DFT results

When the exit-channel complex of the gas-phase MoO2F2 + SiH2Cl2 → MoO2(SiHCl2)F + HF silylation (singlet) is calculated with ωB97X-D3(BJ), the length of the Mo–F bond that is cleaved in the reaction is 2.46 Å, the Mo-F Mayer bond order (bond broken by the reaction) is 0.19, the length of the H–Si bond that is cleaved in the reaction is 2.78 Å, the H-Si Mayer bond order (bond broken by the reaction) is 0.00, the Mo-Si internuclear distance for the bond formed in going from reactants to products is 2.55 Å and the Mayer bond index of the Mo-Si bond that the reaction creates is 0.90.

When the Si-N bond-breaking reaction in wet etching of silicon nitride by aqueous HF plus H3O⁺ (cluster model SiF3-N(SiH3)2) (3 further explicit waters, etchant at 1 mol/L, its parts already together, associative path) is calculated with ωB97M-V/SMD//B3LYP-D4 (remark: this method missed its lab check), the electronic energy of the post-reactive complex measured from the reactants at infinite separation is -108.1 kJ mol⁻¹.

We ran PBEsol on L10 CdPt (remark: not checked against measurements) and found that its Fermi surface area (both spin channels included) is 28.1 Å⁻², its average Fermi velocity is 11.4 ×10⁵ m/s and its density of states at the Fermi level is 0.275 states/(eV atom).

We ran r²SCAN+rVV10 on a full inhibitor layer of butanethiol (bound by BuSH + OH* → C4H9S* + H2O) on model native oxide of Mo: a-MoO3, 4.1 OH nm⁻² (1.46 nm² cell, 4.1 molecules per nm²) (remark: this method missed its lab check on layers' densities and losses; one patch of a glass that a learned potential made; the full layer is unfavourable at 200 °C and 100 Pa; this layer may not form) and found that its mean energy of reaction per molecule is -0.10 eV and its ΔE_r of re-attaching the weakest-held molecule is 0.26 eV.